AsTeF in P-1
functional: r2SCAN+rVV10
average volume per atom: 23.8 Å³/atom

Fe4CoNiPd2Al8 in P4/mmm
functional: r2SCAN+rVV10
total magnetic moment per atom: 0.14 Bohr magnetons per atom